Calculated properties

* ordered KCl0.75Br0.25 (Pmmm): DFT (LDA) atomic volume 25 Å3/atom
* TiSiC2 (R3m), -2% biaxial strain in the (0001) plane: DFT-r2SCAN atomic volume 11 Å3/atom
* NaAuC2N2 (R-3), +0.5% biaxial strain in the (0001) plane: DFT-PBEsol atomic volume 17 Å3/atom
* Nb2S5 (C2/m): DFT-PBEsol atomic volume 24 Å3/atom